Simulation summary

formula; symmetry; case; functional; remark; result
MgLu2GeO6; R-3; -; PET-OMat-S (machine-learned potential); -; average volume per atom 11.3 Å3/atom
ZrNbMo4; P-3m1; -; DFT (r2SCAN); -; "calculated density 9.352 g/cc; mean distance to the closest neighbouring atom 2.762 Å; unit cell dimension a 4.507 Å; lattice parameter c 5.733 Å; ⟨dNN⟩ (Zr site, 8-fold coordination) 2.811 Å"
Hf4IrAu; P4/mmm; -; optB88-vdW; -; DOS near EF (about ±0.4 eV) 0.585 states/eV per atom
Rh3CuAl4; P4/mmm; -; hybrid DFT (HSE06); -; formation energy per atom -1.08 eV/atom
CdAlGaSe2Te2; C2; -; r²SCAN50+SOC; -; computed E_gap 4.37 eV
CaMgAgAlS4; I-4; -; DFT-PBEsol; -; average electron effective mass 0.25 mₑ
LaRhGa; C2/m; -; hybrid DFT (HSE06); doubtful: it includes the strain energy of another functional's geometry; formation energy per atom -0.90 eV/atom
In2Al3PAs4; I-4m2; [001]–[100] shear strain: +2.4%; DFT-PBEsol; doubtful; ε(0) 13.4